{"compound": "silyl-transfer reaction InCl3 + SiH2Cl2 → In(SiHCl2)Cl2 + HCl in the gas phase", "method": "ωB97X-D3(BJ)", "In-Si distance (new bond in the first product) [Å]": 2.52, "In-Si Mayer bond order (new bond in the first product)": 0.88, "Hirshfeld charge on the In in the first product [e]": 0.51, "H-Cl distance (new bond in the second product) [Å]": 1.28, "H-Cl Mayer bond order (new bond in the second product)": 0.99}
{"compound": "gaseous In(SiCl3)Cl2⁻", "system": "doublet, anion of: dichloro(trichlorosilyl)indium", "method": "ωB97X-D3(BJ)", "In-Si distance [Å]": 2.608, "In-Cl distance (center to ligand) [Å]": 2.423, "Cl-In-Cl angle [degrees]": 106, "Cl-In-Si angle [degrees]": 106}